Computed values

compound; space group; case; theory; remark; result
DyPaO4; I41/amd; -; the RPA on formation and cohesion (on r2SCAN's orbitals); -; formation energy in the random phase approximation -4.03 eV/atom
CsFeO2; P213, cubic; -; PBEsol, with faces that a learned potential relaxed and DFT didn't; -; nanoparticle formation energy ΔE_f at a size of 5 nm, using slab models relaxed only with a machine-learned interatomic potential -1.406 eV/atom
LiCa3GdPd11O16; Cm; -; r2SCAN; the magnetic order is undecided; "max. atomic moment 6.88 μ_B; magnetization 0.21 T; magnetic energy difference ΔE = E_other − E_FM (lowest-energy other order) -3 meV per magnetic atom"
CsHf2Te3; P-6m2, hexagonal; (10-10) slab; r2SCAN; -; surface energy γ 0.36 J/m²
Tm2ZrN3; P-3m1, trigonal; -; r2SCAN; 4f moments left out; magnetization M 0.00 Bohr magnetons per atom
Sn5TaO8; P-4b2; -; r2SCAN; -; magnetization M 0.00 Bohr magnetons per atom
TcCu49Ge6; Pm, monoclinic; -; r2SCAN; -; magnetization M 0.00 Bohr magnetons per atom
MgTiPd2; Fm-3m; -; r2SCAN; -; "density 7.57 g/cm3; energy relative to competing phases 28 meV atom⁻¹; E_coh per atom 4.26 eV/atom; electronic density of states at the Fermi level N(E_F) 0.75 per eV per atom"